First-principles data

scalar-relativistic CCSD(T) gives an isolated pair of neutral P and Co atoms (lowest electronic state found, head-on collision, by centre-of-mass energy) (remark: not checked against measurements) a distance of closest approach (at 1 eV) of 1.579 Å, a distance of closest approach (at 3 eV) of 1.491 Å, a distance of closest approach (at 10 eV) of 1.325 Å, a distance of closest approach (at 30 eV) of 1.119 Å, a distance of closest approach (at 100 eV) of 0.878 Å and a distance of closest approach (at 300 eV) of 0.681 Å.
optB88-vdW//rev-vdW-DF2 predicts that SiH3SiH2 adsorbed on Rh(111) precovered with 4.0 Cl per nm² (1.01 nm² cell) (remark: the same calculation in rev-vdW-DF2 missed its lab check on clean surfaces; a bond is so stretched that an adsorbate may be little more than its pieces; an adsorbed state may be short-lived) has a formation energy (against SiH4(g) and H2(g)) of -3.09 eV.
r2SCAN-D4//ωB97X-D3(BJ) gives the gas-phase dissociative electron attachment e⁻ + Te(iPr)Cl → Te(iPr) + Cl⁻ (remark: not checked against measurements; a structure keeps a stray imaginary mode) a thermochemical threshold energy at 0 K of -0.88 eV.
PBE0-D3(BJ) predicts that gaseous cyclo[CH2CH2CH2CH2CH2] has a dipole moment of 0.02 D, a HOMO energy of -8.69 eV, a computed HOMO-LUMO gap of 8.54 eV, a zero-point energy of 370.0 kJ/mol and a standard entropy at 298 K of 285 J/(mol K).
r2SCAN with semicore states predicts that a Ga atom (bonded to 4 O at 1.81 to 1.88 Å) (the lower in coupling of 2 such) in indium gallium oxide (amorphous, 1 In per 2 Ga) (undefected host, quenched structure no. 1) (remark: such values missed their lab check; a learned potential made the glass) has a quadrupole coupling C_Q of ⁷¹Ga of -13.2 MHz.
transition-state theory on optB88-vdW//r2SCAN+rVV10 predicts that the reaction [C2H3O2]* + HfCl4 → Cl* + [C2H3O2]HfCl3 at a full inhibitor layer of acetic acid (bound by AcOH + OH* → C2H3O2* + H2O; 3.4 per nm²) on amorphous SiO2 with 4.1×10¹⁴ OH/cm² (1.45 nm² surface unit cell, gas-phase pressure of 10 Pa) (remark: not checked against measurements; an unconfirmed saddle; one patch of a glass that a learned potential made; the separated products may be too high; the slab has a lower form; with estimated vibrations) has a log10 of the net rate per site in s⁻¹, ignoring competing reactions (150 °C) of -2.5, a log10 of the net rate per site in s⁻¹, ignoring competing reactions (250 °C) of -0.2 and a log10 of the net rate per site in s⁻¹, ignoring competing reactions (350 °C) of -0.2.
PBEsol predicts that CaCu5-type LaCu5 in P6/mmm (r2SCAN structure) has a ballistic conductance per area (across the (0001) plane) of 0.904 ×10¹⁵ S/m², a ballistic conductance per area (across the (10-10) plane) of 0.591 ×10¹⁵ S/m², a ballistic conductance per area (across the (11-20) plane) of 0.601 ×10¹⁵ S/m² and a ballistic conductance per area (across the (10-11) plane) of 0.836 ×10¹⁵ S/m².
r2SCAN gives an O atom (bonded to 2 In and 2 Zn; 3.05 Å from the defect) at an O vacancy (charge +2; the missing O was bonded to 1 In and 3 Zn; nearest metals Zn at 1.9 Å, In at 2.6 Å, Zn at 2.7 Å, Zn at 2.7 Å and Zn at 3.1 Å) in amorphous In-Zn oxide (In:Zn = 1:3) (remark: such values missed their lab check; a learned potential made the glass) a quadrupole coupling C_Q of ¹⁷O of -2.03 MHz and a field-gradient asymmetry η of 0.62.